{"compound": "PaAs₂", "space_group": "P4/nmm, no. 129", "system": "Ga at an interstitial site", "method": "DFT-r2SCAN", "binding energy of one added Ga atom [eV]": -2.07, "volume that one added Ga atom takes up [Å³]": 24.2, "change of the cell's net moment with one Ga atom added [μB]": 2.39}